DFT results

According to DFT-PBEsol, V2GaN (P63/mmc) has an E_form of -0.9 eV atom⁻¹. At the rVV10 level, orthorhombic BaGa2Pd2Sn4Sr (No. 38) (remark: doubtful: it includes the strain energy of another functional's geometry) shows an E_form of -0.6 eV atom⁻¹. According to MACE-MPA-0 (machine-learned potential), β-BaP2Zn2 has an E_form of -0.7 eV atom⁻¹. At the DFT-r2SCAN level, orthorhombic Br4GeNa2 (No. 65) shows an E_form of -1.4 eV atom⁻¹. According to DFT-HSE06, trigonal CuIr2 (No. 164) has an E_form of 0.1 eV atom⁻¹. At the MS-PBEl level, Mg2Cd3O5 (Imm2) shows an E_form of -1.6 eV atom⁻¹. At the r2SCAN+rVV10 level, rhombohedral Cd2S2Se3Zn3 (No. 160) shows an E_form of -0.8 eV atom⁻¹. At the DFT-PBEsol level, rhombohedral O2RbRh (No. 166) shows an E_form of -1.1 eV atom⁻¹. According to DFT (LDA), rhombohedral CdS3Sn (No. 148) (remark: doubtful: it includes the strain energy of another functional's geometry) has an E_form of -0.5 eV atom⁻¹. At the DFT-r2SCAN level, Pt5InAs (P4/mmm) shows an E_form of -0.4 eV atom⁻¹. According to DFT (LDA), tetragonal CaO8SrW2 (No. 82) (remark: doubtful: it includes the strain energy of another functional's geometry) has an E_form of -2.9 eV atom⁻¹. At the DFT (LDA) level, tetragonal Ga2Ni2Sc (No. 139) (remark: doubtful: it includes the strain energy of another functional's geometry) shows an E_form of -0.5 eV atom⁻¹. According to DFT-PBEsol, monoclinic Si2TaTi (No. 10) has an E_form of -0.3 eV atom⁻¹. At the PET-MAD-S 1.6 (machine-learned potential) level, rhombohedral GeN3Sr3 (No. 148) shows an E_form of -0.8 eV atom⁻¹. At the DFT-HSE06 level, cubic MoNb6Pt (No. 200) shows an E_form of -0.3 eV atom⁻¹. At the optB88-vdW level, rhombohedral Au3BiInSn (No. 146) (remark: doubtful: it includes the strain energy of another functional's geometry) shows an E_form of -0.1 eV atom⁻¹. According to MS1, rhombohedral HfNa2O6W (No. 148) has an E_form of -2.6 eV atom⁻¹. According to AM05, tetragonal AuCMnSc2 (No. 123) (remark: not the ground state; doubtful: it includes the strain energy of another functional's geometry) has an E_form of -0.5 eV atom⁻¹. According to DFT (LDA), Hf2Si3C5 (I-4m2) has an E_form of -0.1 eV atom⁻¹. At the SG4 level, NbAu (Cmme) shows an E_form of -0.1 eV atom⁻¹. According to rVV10, tetragonal MgNiS2 (No. 115) has an E_form of -0.7 eV atom⁻¹. According to DFT-r2SCAN, tetragonal TaTiW3 (No. 107) has an E_form of 0.0 eV atom⁻¹. According to rSCAN, Zn2Si (P-3m1) has an E_form of 0.3 eV atom⁻¹. At the PET-OMAD-S (machine-learned potential) level, trigonal Bi2Hf3P2Zr (No. 156) shows an E_form of -0.9 eV atom⁻¹. According to DFT-r2SCAN, cubic AgSc5Se8 (No. 216) has an E_form of -1.7 eV atom⁻¹. According to BLYP, tetragonal AlMg3Rh4 (No. 123) (remark: doubtful: it includes the strain energy of another functional's geometry) has an E_form of -0.7 eV atom⁻¹. At the MACE-MPA-0 (machine-learned potential) level, monoclinic AuCaO2 (No. 12) shows an E_form of -1.6 eV atom⁻¹. At the DFT-HSE06 level, orthorhombic CuIrMoV (No. 47) shows an E_form of -0.1 eV atom⁻¹. At the optB88-vdW level, tetragonal Cd2GeP4Sn (No. 82) (remark: doubtful: it includes the strain energy of another functional's geometry) shows an E_form of -0.1 eV atom⁻¹. According to DFT (LDA), alpha-O4Sr2V (remark: doubtful: it includes the strain energy of another functional's geometry) has an E_form of -3.2 eV atom⁻¹. According to DFT-HSE06, AgCu3Pt2 (P3m1) (remark: doubtful: it includes the strain energy of another functional's geometry) has an E_form of -0.1 eV atom⁻¹. At the SG4 level, tetragonal As4Cd2SiSn (No. 121) shows an E_form of 0.0 eV atom⁻¹.